With DFT-r2SCAN, we obtain for wurtzite BeO (space group P63mc) (+2% uniaxial strain along [11-20], other dimensions held) a strain energy of 3.454 meV per atom and a uniaxial normal stress (compression negative) of 8.534 GPa.